[DFT (r2SCAN)] Ru3Ga4 [P-1], Hg substituting for Ga (6-fold site), under -0.5% of biaxial strain in the (100) plane, 1 in 20: DOS near EF (about ±0.4 eV) = 0.681 states/eV per atom
[DFT (LDA)] hexagonal YAuSn [P63mc], Cd_Au, dopant: Cd, 25%: DOS near EF (about ±0.4 eV) = 0.335 states/eV per atom
[vdW-DF-cx] monoclinic ordered Hf0.75Zr0.25N [Cm]: DOS near EF (about ±0.4 eV) = 0.255 states/eV per atom
[r2SCAN+D3(BJ)] anti-CdI2-type silver subfluoride, Na_Ag, dopant: Na, 25%: DOS near EF (about ±0.4 eV) = 0.110 states/eV per atom
[DFT (r2SCAN)] trigonal niobium disilicide [P3112], Mo_Nb, 1-in-9 replacement: DOS near EF (about ±0.4 eV) = 0.298 states/eV per atom
[LAK] cubic Ni4Al3Sn [Im-3m], neutral Al_Ni, calculated in a cell of 32 atoms: DOS near EF (about ±0.4 eV) = 0.294 states/eV per atom
[DFT (PBEsol)] SnSi3Ge4 [P3m1]: DOS near EF (about ±0.4 eV) = 0.069 states/eV per atom
[WC] ThCu2 [P6/mmm], Co substituting for Cu, 16.7% Co: DOS near EF (about ±0.4 eV) = 0.784 states/eV per atom
[DFT (PBEsol)] tetragonal molybdenum monoboride [I41/amd], (110) facet, 4.4 Å thick: DOS near EF (about ±0.4 eV) = 0.507 states/eV per atom
[DFT (PBEsol)] trigonal Ti2HfCN2 [P-3m1], Bi_Hf, 1-in-4 replacement: DOS near EF (about ±0.4 eV) = 0.290 states/eV per atom
[DFT (PBEsol)] orthorhombic WTiSi2 [Imm2], neutral Va_Ti, calculated in a cell of 32 atoms: DOS near EF (about ±0.4 eV) = 0.483 states/eV per atom
[DFT (LDA)] tetragonal zirconium nitride [I4/mmm], at a (001) biaxial strain of -0.75%: DOS near EF (about ±0.4 eV) = 0.313 states/eV per atom
[DFT (PBEsol)] ZrTa2C3 [C2/m], W substituting for Ta (site 2 of 2), 12.5% W: DOS near EF (about ±0.4 eV) = 0.317 states/eV per atom
[DFT (PBE)] δ-MoN [P63mc], neutral Mo vacancy (site 1 of 2), 32-atom cell: DOS near EF (about ±0.4 eV) = 0.433 states/eV per atom
[revPBE] orthorhombic TaWO4 [Cmmm], Cl_O (next to 1 Ta and 2 W), dopant: Cl, 25%: DOS near EF (about ±0.4 eV) = 0.393 states/eV per atom
[DFT (PBE)] rhombohedral Ba3Au2 [R-3]: DOS near EF (about ±0.4 eV) = 0.783 states/eV per atom
[r2SCAN+rVV10] monoclinic ordered Zr0.5Ti0.5Te2 [P2/m], Hf_Ti, 1-in-4 replacement: DOS near EF (about ±0.4 eV) = 0.339 states/eV per atom
[DFT (PBE)] cubic Si4C3Ge [P-43m] (remark: doubtful): DOS near EF (about ±0.4 eV) = 0.115 states/eV per atom
[DFT (LDA)] hexagonal TiMoTe4 [P-6m2], In_Mo, 1-in-4 replacement: DOS near EF (about ±0.4 eV) = 0.696 states/eV per atom
[DFT (r2SCAN)] monoclinic ZrTi5N6 [C2/m], neutral Va_N (next to 5 Ti and 1 Zr), calculated in a cell of 36 atoms: DOS near EF (about ±0.4 eV) = 0.394 states/eV per atom
[DFT (r2SCAN)] cubic niobium monoxide [Pm-3m], N_O, 1-in-12 replacement: DOS near EF (about ±0.4 eV) = 0.317 states/eV per atom
[DFT (PBE)] rhombohedral Zr4CN3 [R-3m], Hf_Zr (next to 3 C and 3 N), 1-in-16 replacement: DOS near EF (about ±0.4 eV) = 0.275 states/eV per atom
[DFT (PBEsol)] hcp silver [P63/mmc], neutral Ag_i, calculated in a cell of 36 atoms (remark: doubtful): DOS near EF (about ±0.4 eV) = 0.257 states/eV per atom
[DFT (LDA)] trigonal ZrOsP [P31m], As_P (next to 6 Os and 3 Zr), 1-in-9 replacement (remark: doubtful: the average over energy may be far from the value at the Fermi level itself, and can even change the other way): DOS near EF (about ±0.4 eV) = 0.472 states/eV per atom
[DFT (PBE)] L12 Pd3Fe [Pm-3m], Zn_Fe, 1-in-8 replacement: DOS near EF (about ±0.4 eV) = 0.983 states/eV per atom, spin polarization ratio near the Fermi energy = -39.45 %, total spin magnetic moment of the cell = 29.27 μ_B, max. atomic spin moment ms = 3.257 μ_B
[LAK] LaPt5 [P6/mmm]: DOS near EF (about ±0.4 eV) = 0.628 states/eV per atom
[DFT (r2SCAN)] monoclinic SrZrNi4P4 [C2/m], neutral Va_P (site 1 of 2), calculated in a cell of 30 atoms: DOS near EF (about ±0.4 eV) = 0.415 states/eV per atom
[DFT (r2SCAN)] trigonal CuAl5 [P-3m1], neutral Va_Cu, calculated in a cell of 48 atoms: DOS near EF (about ±0.4 eV) = 0.342 states/eV per atom
[r2SCAN+rVV10] 6R-TaS2 [R3m], neutral B interstitial, 24-atom cell: DOS near EF (about ±0.4 eV) = 0.388 states/eV per atom
[DFT (r2SCAN)] rhombohedral ordered Al0.75In0.25 [R-3m], Sn_In, biaxial ε∥ = -1.5% on (111), 25% Sn: DOS near EF (about ±0.4 eV) = 0.386 states/eV per atom
[DFT (PBEsol)] L11 PtCu [R-3m], neutral Cu_Pt, calculated in a cell of 32 atoms: DOS near EF (about ±0.4 eV) = 0.502 states/eV per atom
[DFT (PBE)] Heusler Co2MnGa [Fm-3m], neutral Mn_Ga, calculated in a cell of 32 atoms: DOS near EF (about ±0.4 eV) = 0.643 states/eV per atom, spin polarization ratio near the Fermi energy = 61.81 %, total spin magnetic moment of the cell = 36.25 μ_B, max. atomic spin moment ms = 2.803 μ_B